Calculated properties

With r²SCAN+D3(BJ)-ATM, we obtain for a (001)-oriented monoclinic Ca5Au2 surface [C2/c] (d_slab = 7.6 Å) a work function Φ of 2.8 eV.
With LDA, we obtain for a (0001)-oriented hexagonal V3Se4 surface [P6_3/m] (d_slab = 8.3 Å) (remark: doubtful: it includes the strain energy of another functional's geometry) an E_surf of 1.6 J/m2.
With PBEsol+DMFT, we obtain for Ir substituting for Co (next to 12 Co) in Co7Al [Fm-3m] (1 in 28) a largest lasting magnetic moment of any d shell in the paramagnetic regime of 0.739 μ_B and a largest instantaneous d-shell moment m_inst of 1.622 μ_B.
With PBEsol, we obtain for a neutral He interstitial in Yb3Pd4 [R-3] (28-atom cell) (remark: doubtful) a DOS near E_F (about ±0.4 eV) of 6.570 states/eV per atom.
Calculations on a neutral vacancy on the oxygen sublattice (site 4 of 4) in trigonal TiSi3O8 [P3] (36-atom supercell, elemental reference states) with SOGGA (remark: doubtful: it includes the strain energy of another functional's geometry) yield a defect formation energy of 5.3 eV.
With PET-OMat-S (machine-learned potential), we obtain for a (110)-oriented cubic TaVRuAl surface [F-43m] (d_slab = 4.4 Å) an E_surf of 2.2 J/m2.
Calculations on a gold-for-aluminum substitution in CsCl-type cobalt monoaluminide (1 in every 16 substituted) with PBEsol+SOC yield a DOS near E_F (about ±0.4 eV) of 0.503 states/eV per atom.
With PET-OMat-S (machine-learned potential), we obtain for BaY2Ag3 [P4/mmm] a single-crystal elastic constant C44 of 17.54 GPa, a VRH Poisson's ratio of 0.312, an isotropic aggregate V_P of 3.294 km/s, an isotropic aggregate V_S of 1.722 km/s and an elastic Debye temperature θ_D of 190.7 K.
With HLE17, we obtain for neutral hydrogen at an interstitial site in tetragonal TiNb2Al2 [P4/mbm] (30 atoms/cell) a DOS near E_F (about ±0.4 eV) of 0.773 states/eV per atom.
With HSE06, we obtain for a (11-20)-oriented trigonal CrTiHfN3 surface [P3m1] (d_slab = 9.2 Å) (remark: not the ground state) a maximum local spin moment of 2.617 μ_B.
Calculations on the (001) surface of Na2CdSiSe4 [I-42m] (9.9 Å film) with HSE06 yield an IP of 6.0 eV.
With optB88-vdW, we obtain for a (010)-oriented monoclinic CrCo5 surface [Cm] (d_slab = 4.9 Å) (remark: doubtful) a work function Φ of 4.4 eV.